4H-SiC (P6₃mc, no. 186), Ni substituting for C (Ni_C), 4H, C(k) site, q = +2, off-center Ni (vacancy-interstitial-like), no phonon-carrier scattering, n_def = 1×10²⁰ cm⁻³, orientational average | PBEsol (partly with r²SCAN force constants) + T-matrix and Boltzmann transport (remark: the same calculation in r2SCAN missed its lab check on dopants that give free carriers; the defect's scattering is probably a little low; from a small supercell, whose images affect the defect strongly) | lattice thermal conductivity at 200 K: 193 W/(m K) | lattice thermal conductivity at 400 K: 97.6 W/(m K) | lattice thermal conductivity at 600 K: 71.1 W/(m K)
the gas-phase dissociative ionization e⁻ + CFBrI2 → CBrI2 + F⁺ + 2 e⁻ | r²SCAN-D4//ωB97X-D3(BJ) | thermochemical threshold energy at 0 K: 21.71 eV
gas-phase reaction Sr(dmap)2 + H2O → Sr(OH)(dmap) + Hdmap, dmap: 1-dimethylamino-2-propoxo | transition-state theory on ωB97M-V//PBE0-D3(BJ) (remark: not checked against measurements; the saddle lies below the separated products; the reactants first form a complex; the barrier from the reactants' complex may be much higher) | log10 of the rate per molecule in s⁻¹ under 100 Pa of the co-reactant (200 °C): 5.2 | log10 of the rate per molecule in s⁻¹ under 100 Pa of the co-reactant (300 °C): 6.1 | log10 of the rate per molecule in s⁻¹ under 100 Pa of the co-reactant (400 °C): 6.7
the reaction Rh(acac)* → Rh(CH3C(O)CC(CH3)O)* + H* on Al/Rh-terminated RhAl(110), acac: acetylacetonate | optB88-vdW//rev-vdW-DF2 (remark: the same calculation in rev-vdW-DF2 missed its lab check) | activation barrier from the adsorbed reactant: 0.80 eV
otherwise H-covered Si(110), reaction SiH2I2(g) → SiH2I* + I* (dissociative adsorption) at two bonded surface atoms (bare Si and bare Si), 1.25 nm² cell | rev-vdW-DF2//r²SCAN+rVV10 (remark: not checked against measurements) | adsorption energy before reaction (negative if bound): -0.63 eV | reaction energy (from the separated reactants to the product): -2.49 eV
TaAl₃ (I4/mmm, no. 139), aluminum-on-tantalum-site plus tantalum monovacancy pair, tetragonal D0_22-ordered, space group I4/mmm (No. 139) | r2SCAN (remark: this method missed its lab check on diffusion in compounds) | effective formation energy (stoichiometric crystal at 300 °C): 3.76 eV
NiSi (Pnma, no. 62), freestanding 0.67-nm-thick (010)-oriented thin film, 4-atomic-layer slab, ordered F adsorption on the top side at a coverage of 3.5 × 10¹⁴ atoms/cm² | PBEsol on rescaled r²SCAN geometries (remark: this method missed its lab check on elements' work functions) | work function (mean of the top and bottom faces): 5.07 eV
wurtzite GaN with 6.25% Mg and 2.08% Mo on the cation sublattice, relaxed lattice parameters and positions (zero stress), one Ga₄₄Mg₃MoN₄₈ SQS, no configurational averaging | r²SCAN+rVV10 | effective coordination number of N: 3.9 | mean bond length of N: 1.948 Å
gas-phase dissociative electron attachment e⁻ + SnMe3(acac) → SnMe3 + acac⁻, acac: acetylacetonato | B2GP-PLYP-D3(BJ)//ωB97X-D3(BJ) (remark: not checked against measurements) | thermochemical threshold energy at 0 K: 0.58 eV
surface reaction HCHO_ads → CH₂_ads + O_ads on single-crystal Ru(0001) | harmonic transition-state theory on rev-vdW-DF2 (remark: this method missed its lab check on barriers) | log10 of the forward rate constant in s⁻¹ (200 °C): 5.0 | log10 of the forward rate constant in s⁻¹ (300 °C): 6.5 | log10 of the forward rate constant in s⁻¹ (400 °C): 7.6 | log10 of the backward rate constant in s⁻¹ (300 °C, per site at unit coverages): -4.6 | log10 of the reaction probability per collision from the gas (300 °C): 0.0
tBuCOOH adsorbed on TiN(111), with a full layer of O in the places of the next N, and H on one O in three, molecular adsorption, coverage 1.08 nm⁻² | r²SCAN+rVV10 (remark: an idealized termination) | deformation energy of the surface: 0.10 eV | deformation energy of the adsorbate: 0.14 eV | interaction energy of the deformed adsorbate and surface: -1.37 eV | nonlocal dispersion term of the adsorption energy: -0.41 eV
Ag (Fm-3m), Nb on Ag's site at the coherent twin boundary on (111) | PBEsol on r²SCAN geometries (remark: not checked against measurements; this method finds another magnetic state) | segregation energy (on the site nearest the fault plane, negative if bound): 0.075 eV | segregation energy (on the lowest site near the fault, negative if bound): 0.015 eV
OH-terminated α-cristobalite SiO₂(101) bearing 4.9 single Si–OH groups per square nanometer, surface O atom (bonded to Si, and to Ga of the adsorbate; 0.4 Å below the adsorbate-free surface's top heavy atom) beside the adsorbed product of the step Ga-O-H* + HfCl4 → Ga-O-HfCl3* + HCl (earlier: GaMe3 binds at O-H and loses Me as CH4, then H2O replaces the grafted group's Me with OH, releasing CH4 (twice)), surface concentration Γ = 0.61 nm⁻² | r²SCAN+rVV10 (remark: the product may have lower forms) | bond length O-Si: 1.59 Å | bond length O-Ga (to the adsorbate): 1.78 Å
O vacancy with added N near the amorphous Al₂O₃/amorphous InGaZn₄O₇ interface, at a depth of 1.0 Å in amorphous InGaZn₄O₇ from interface 1 | r2SCAN (remark: one site in one model; includes a wider rearrangement of the stack; not checked against measurements) | binding energy (positive if bound) relative to a free N atom (charge +1 before and after): 4.06 eV
substitutional N on the O site in amorphous In-Zn-O (In:Zn = 5:1), O site, first-shell In at 2.08, 2.13, 2.17 and 2.27 Å in the undefected cell | HISS (remark: a learned potential made the glass; not checked against measurements, and a related check on crystals missed; a single hole may be bound too weakly; one site in one model) | transition level below conduction band (+1/0): 0.91 eV | transition level below conduction band (0/-1): 1.16 eV | transition level above valence band (+1/0): 1.74 eV | transition level above valence band (0/-1): 1.48 eV
5-layer stack of BN in Ab Bc Ab Bc Ca stacking, atomic planes listed from the bottom, A/B/C for anions and a/b/c for cations | r²SCAN+rVV10 (remark: not checked against measurements) | mean electrostatic potential at layer 5's atoms minus layer 4's (from the bottom): 93.9 mV | electron transfer upward from layer 4 to layer 5: -2.94 ×10¹² cm⁻²